First-principles data

| compound | symmetry | method | volumetric mass density [g cm⁻³] | formation energy with respect to competing phases [meV/atom] |
|---|---|---|---|---|
| orthorhombic barium zinc phosphide (Ba2ZnP2) | Ibam | LAK | 4.53 | -59 |